Computed values

CaSrN in #166, configurationally random alloy; r²SCAN+rVV10; ΔH$_{f}$: -0.82 eV atom⁻¹
geikielite (MgTiO$_{3}$), vacancy on the O sublattice, at the chemical potential limit most favorable to the defect; r²SCAN with HSE06 band edges (remark: further charges may be stable); E$_{form}$ at the VBM (q = +2): -5.99 eV; E$_{form}$ at the VBM (q = +1): -2.38 eV; E$_{form}$ at the VBM (q = 0): 1.72 eV
Ba$_{4}$TiN$_{4}$ in #2, K at the Ba position, 2i site at (0.25, 0.73, 0.46); DFT-HSE06; transition level ε(0/−) measured from the VBM: 0.02 eV; transition level ε(0/−) measured down from the CBM: 1.65 eV
Cu0.5Ag0.5AlSe2 in I-42d, random alloy; DFT-HSE06; calculated energy gap: 2.20 eV